Calculated properties

formula & space group & method & electrical resistivity of a square nanowire 8 nm wide at 300 K [μΩ·cm] \\
\hline
NbMoGaC & P$\bar{3}$m1 & DFT (PBEsol) & 28.7 \\
Sc$_4$Ir$_7$Ge$_6$ & Im$\bar{3}$m & DFT (PBEsol) & 73.9 \\
Y$_3$As$_2$Se & Immm & DFT (PBEsol) & 30.5 \\
Sc$_2$GaAs & Cmcm & DFT (PBEsol) & 41.5 \\
YAgBi$_2$ & P4/nmm & DFT (PBEsol) & 41.6 \\
LuNbC$_2$ & R$\bar{3}$m & DFT (PBEsol) & 52.3 \\
Th$_2$AsN$_2$ & P$\bar{3}$m1 & DFT (PBEsol) & 142.8 \\
Ti$_2$ZnN MAX phase & - & DFT (PBEsol) & 39.6 \\